Calculated properties

## ScCd3AlO6 (R3m)
r²SCANh results
volume: 13.2 Å³/atom

## Hg2SSe (R3m)
optPBE-vdW results
volume: 29.3 Å³/atom